compound  case  method  remark  result
gas-phase reaction VF4 + NH3 → VF3(NH2) + HF  -  ωB97M(2)//PBE0-D3(BJ)  not checked against measurements  reaction enthalpy change, ΔH_rxn (298 K) 43.9 kJ mol⁻¹
gas-phase reaction Si(CH3)3(N(CH3)2) → Si(CH3)(N(CH3)2) + C2H6  -  optB88-vdW//PBE0-D3(BJ)  not checked against measurements  molar enthalpy of reaction at 298 K 184.6 kJ mol⁻¹
gas-phase reaction SiHMe(OEt)2 → SiMe(OEt) + EtOH  -  r2SCAN-D4//PBE0-D3(BJ)  not checked against measurements  reaction enthalpy change, ΔH_rxn (298 K) 300.5 kJ mol⁻¹
gas-phase reaction TiCp2HMe → TiCp2 + CH4  -  r2SCAN-D4//PBE0-D3(BJ)  not checked against measurements  reaction enthalpy change, ΔH_rxn (298 K) 9.8 kJ mol⁻¹
gas-phase reaction CH2CNH → CH2CN + H  -  optB88-vdW//PBE0-D3(BJ)  -  molar enthalpy of reaction at 298 K 300.3 kJ mol⁻¹
gas-phase reaction Si(NMe2)3(OEt) → Si(NMe2)3(OH) + C2H4  -  CCSD(T)//PBE0-D3(BJ)  not checked against measurements  reaction enthalpy change, ΔH_rxn (298 K) 55.3 kJ mol⁻¹
gas-phase protolysis Rh(acac)(cod) + CH3OH → Rh(CH3O)(cod) + Hacac  Hacac: acetylacetone (enol), acac: acetylacetonate, cod: 1,5-cyclooctadiene  ωB97M-V//ωB97X-D3(BJ)  this method missed its lab check on transition metals' reaction enthalpies  enthalpy change from reactants to products at 298 K 134.0 kJ mol⁻¹; Gibbs free energy of reaction at 100 °C and 1 bar 124.3 kJ mol⁻¹; Gibbs free energy of reaction at 200 °C and 1 bar 121.4 kJ mol⁻¹; Gibbs free energy of reaction at 300 °C and 1 bar 118.3 kJ mol⁻¹; Gibbs free energy of reaction at 400 °C and 1 bar 115.3 kJ mol⁻¹
the gas-phase ligand exchange Ir(acac)(cod) + SiH2Cl2 → Ir(cod)Cl + SiH2ClOC(CH3)(CHC(CH3)(O))  acac: acetylacetonate, cod: 1,5-cyclooctadiene  PW6B95-D3(BJ)//ωB97X-D3(BJ)  not checked against measurements  enthalpy change from reactants to products at 298 K 73.2 kJ mol⁻¹
the gas-phase reaction Mo(C6H6)(CO)3 → Mo(C6H6)(CO)2 + CO  -  ωB97M-V//PBE0-D3(BJ)  this method missed its lab check  molar enthalpy of reaction at 298 K 202.0 kJ mol⁻¹
formation of HfI3 and CH3I from HfI4 and CH3 via gas-phase abstraction  -  ωB97M-V//ωB97X-D3(BJ)  this method missed its lab check on transition metals' reaction enthalpies; strong spin-orbit coupling is left out  enthalpy change from reactants to products at 298 K 104.9 kJ mol⁻¹; Gibbs free energy of reaction at 100 °C and 1 bar 94.1 kJ mol⁻¹; Gibbs free energy of reaction at 200 °C and 1 bar 90.9 kJ mol⁻¹; Gibbs free energy of reaction at 300 °C and 1 bar 87.9 kJ mol⁻¹; Gibbs free energy of reaction at 400 °C and 1 bar 85.0 kJ mol⁻¹
gas-phase reaction Ag(NEt2) → Ag(NHEt) + C2H4  -  r2SCAN-D4//PBE0-D3(BJ)  not checked against measurements  reaction enthalpy change, ΔH_rxn (298 K) 92.2 kJ mol⁻¹
gas-phase reaction Se(tBu)2 → SeH(tBu) + Me2C=CH2  -  PBE0-D3(BJ)  not checked against measurements  reaction enthalpy change, ΔH_rxn (298 K) 74.4 kJ mol⁻¹; entropy of reaction, ΔS_rxn (T = 298 K, P = 1 bar) 191 J/(mol K)
gas-phase abstraction TaH3Cp2 + H → TaH2Cp2 + H2  -  PBE0-D3(BJ)//ωB97X-D3(BJ)  the same calculation in ωB97M-V missed its lab check on transition metals' reaction enthalpies; strong spin-orbit coupling is left out  enthalpy change from reactants to products at 298 K -159.9 kJ mol⁻¹
the gas-phase reaction RhCp(CO)2 → RhCp(CO) + CO  -  r2SCAN-D4//PBE0-D3(BJ)  not checked against measurements; the program warned about an electronic state; a ground state's spin is unsure  molar enthalpy of reaction at 298 K 252.9 kJ mol⁻¹
gas-phase ligand-exchange reaction SnCl4 + Al(CH3)3 → Sn(CH3)Cl3 + Al(CH3)2Cl  -  PW6B95-D3(BJ)//ωB97X-D3(BJ)  not checked against measurements  enthalpy change from reactants to products at 298 K -104.9 kJ mol⁻¹
gas-phase reaction cyclo[C(CH3)CH2CH2CH2CH] → cyclo[C(CH3)CHCH2CHCH] + H2  -  optB88-vdW//PBE0-D3(BJ)  not checked against measurements  molar enthalpy of reaction at 298 K 85.6 kJ mol⁻¹